Calculated properties

ordered Cd0.625Zn0.375S in No. 8 | MACE-MPA-0+D3(BJ) (machine-learned potential) | enthalpy of formation -0.74 eV/atom
ZrNbSi2 in No. 47, P = 10 GPa | DFT (PBEsol) | density of states within about 0.2 eV of the Fermi energy 0.536 states/eV per atom
Hf2GeO6 in P-3m1 | DFT (PBE) | hole conductivity effective mass (directional harmonic mean) 0.970 m0
ordered Ga0.75Al0.25N in No. 6 | DFT (PBE) | unit-cell parameter a 5.194 Å | b 3.195 Å | c lattice constant 5.532 Å | calculated density 5.284 g/cc | average nearest-neighbor distance 1.935 Å | interaxial angle β in the conventional cell 90.04 °
WMoS2Se2 in No. 8, +3.6% [001] uniaxial strain | PBE+D3(BJ) | hole conductivity effective mass (directional harmonic mean) 0.682 m0 | elastic strain energy 13.57 meV/atom | uniaxial tensile stress (negative in compression) 6.511 GPa
VNi9Al2 in P4/mmm | DFT (PBE) | largest local spin magnetic moment μ_spin 0.010 Bohr magnetons
Mg2CdZnTe4 in P3m1 | DFT (PBEsol) | calculated density 4.747 g/cc | average nearest-neighbor distance 2.730 Å | unit-cell parameter a 4.488 Å | c lattice constant 14.78 Å | avg. NN distance at the Te site (4 neighbors) 2.757 Å
gamma-GeTe in No. 62, [001]–[010] shear strain: +4.5% | rev-vdW-DF2 (remark: doubtful) | calculated band gap E_g 0.35 eV; vs expt.: unstrained GeTe (amorphous): optical gap = 0.7 eV (amorphous)
WPd in P4/mmm | MS2 | density of states within about 0.4 eV of the Fermi energy 0.816 states/eV per atom
NbReS2Te2 in No. 31, biaxial ε_∥ = -1.2%, (001) plane | r2SCAN+D3(BJ) | unit-cell parameter a 3.317 Å | b 5.991 Å | c lattice constant 13.24 Å | calculated density 7.551 g/cc | average nearest-neighbor distance 2.521 Å | shortest center-to-vertex distance in the Nb coordination polyhedron 2.410 Å
Ca2TiSnO6 in No. 123, P = 3 GPa | DFT (PBEsol) (remark: doubtful) | electron effective mass 0.63 m0
CdZnW2O8 in No. 3, +2.4% uniaxial deformation along [100], cell otherwise fixed | DFT (PBE) | hole conductivity effective mass (directional harmonic mean) 2.342 m0 | elastic strain energy 3.842 meV/atom | uniaxial tensile stress (negative in compression) 4.074 GPa
AlWN2 in Imm2 | PET-OMat-S (machine-learned potential) | shear modulus (VRH average) 136.8 GPa | Hill Young's modulus E_H 351.3 GPa | VRH Poisson's ratio 0.284 | v_L (polycrystal) 6.638 km/s | aggregate shear-wave velocity V_S 3.647 km/s | elastic Debye temperature θ_D 568.8 K
ordered Mg0.375Cd0.625Te in No. 6 | HSE06@PBE | calculated band gap E_g 1.83 eV
ordered Hf0.5Ti0.5N in No. 123, [110]–[001] shear strain: +3% | SevenNet-0 (machine-learned potential) | elastic strain energy 2.399 meV/atom | τ_shear 2.397 GPa
ZrGeO4 in No. 123 | rigid-ion Morse (force field) | lowest optical-branch frequency at the BZ center (negative for an imaginary mode) -158.4 cm⁻¹
YScN2 in No. 123, -3% [100] uniaxial strain | DFT (PBE) | elastic strain energy 12.52 meV/atom | uniaxial tensile stress (negative in compression) -10.24 GPa
TiS2 in No. 194, -1% [0001] uniaxial strain | rVV10 | elastic strain energy 0.348 meV/atom | uniaxial tensile stress (negative in compression) -0.523 GPa
BaSrF2I2 in No. 166 | PET-MAD-S 1.6 (machine-learned potential) | volume per atom 32.0 A^3/atom
Mn2O3 in R-3c, no spin | DFT (PBEsol) | energy referenced to the solution from a ferromagnetic initial guess 335.7 meV per Mn atom
NaLiSc2Hf4O12 in No. 6 | hybrid DFT (HSE06) | calculated minimum direct band gap 5.806 eV
SnSi5C6 in No. 156, (0001) in-plane biaxial strain of -2.4%, no out-of-plane cell relaxation | GFN1-xTB (tight binding) | hole conductivity effective mass (directional harmonic mean) 1.193 m0 | elastic strain energy 23.28 meV/atom | mean in-plane stress σ_∥ (positive = tensile) -14.11 GPa
HfSi5N8 in No. 6 | GFN1-xTB (tight binding) | hole conductivity effective mass (directional harmonic mean) 2.490 m0 | shear modulus (VRH average) 54.58 GPa | Hill Young's modulus E_H 147.3 GPa | VRH Poisson's ratio 0.349 | v_L (polycrystal) 7.450 km/s
Ba3ZrTi2O9 in P4/mmm, -2.4% biaxial strain in the (001) plane | PET-OMAD-S (machine-learned potential) | volume per atom 12.9 A^3/atom